Q: What does r2SCAN give for the (001) surface of SiGe [C2/c] (13.9 Å film, hydrogen-capped) (remark: doubtful: it includes the strain energy of another functional's geometry)?
A: The surface energy relative to the bulk and H2 molecules is 0.577 J/m².

Task: estimate the PET-OMat-S (machine-learned potential) result for the (001) surface of diamond cubic Si [Fd-3m] (12.3 Å film, hydrogen-capped).
Answer: surface energy relative to the bulk and H2 molecules 0.384 J/m²

Q: What does PET-MAD-S 1.6+D3(BJ) (machine-learned potential) give for 3C-silicon carbide(1 1 0) (H-capped slab of thickness 7.8 Å)?
A: The surface energy relative to the bulk and H2 molecules is 0.269 J/m².

Task: estimate the rSCAN result for 2H-germanium(0001) (H-capped slab of thickness 16.8 Å) (remark: doubtful: it includes the strain energy of another functional's geometry).
Answer: surface energy relative to the bulk and H2 molecules 0.259 J/m²